First-principles data

MgPd$_4$Sb (magnesium palladium antimonide) (Cmmm) / r²SCAN / G-modulus 25.8 GPa / Young's modulus (Y) 73.0 GPa / negative ratio of transverse to axial strain 0.41 / crystal density 9.84 g/cm^3 / B 140 GPa / universal anisotropy index A^U 25
NbH$_{10}$C$_4$OS$_2$Cl$_3$ (P1) / r2SCAN+rVV10 / effective mass of electrons 10.00 mₑ
Yb-Rh-Ga compound Yb$_3$Rh$_3$Ga$_8$ (Immm) / r²SCAN / intraband plasma frequency 2.94 eV / root-mean-square Fermi velocity 3.01 ×10⁵ m/s / figure of merit ρ$_{0λ}$ 18.6 ×10⁻¹⁶ Ω m² / smallest principal plasma frequency 2.32 eV / ω$_p$,max 3.51 eV / ρλ product along the best axis 13.2 ×10⁻¹⁶ Ω m²
HgAl2Se4 (Fd-3m) / r²SCAN / nearest-neighbour bond length d(Al–Se) 2.58 Å / nearest-neighbour bond length d(Hg–Se) 2.63 Å
SrCaGa3 (Cmcm) / r²SCAN / average Bader volume per Sr atom 20.4 Å³ / average Bader volume per Ca atom 16.8 Å³ / average Bader volume per Ga atom 31.0 Å³
Ta4FeCu (P4/mcc) / r²SCAN / mean net atomic charge of Ta from Bader analysis 0.58 e / mean net atomic charge of Fe from Bader analysis -1.21 e / mean net atomic charge of Cu from Bader analysis -1.12 e
RhRuTe$_4$ (rhodium ruthenium telluride) (P2$_1$/c) / r²SCAN / absorption cross section per unit volume of a small sphere in water from 400 to 700 nm 7.7 μm²/μm³ / absorption cross section per unit volume of a small sphere in water from 700 to 1350 nm 2.7 μm²/μm³
Pr-Ni-Ga compound PrNiGa$_2$ (Cmmm) / r²SCAN / absorption cross section per unit volume of a small sphere in water from 400 to 700 nm 20 μm²/μm³ / absorption cross section per unit volume of a small sphere in water from 700 to 1350 nm 7.0 μm²/μm³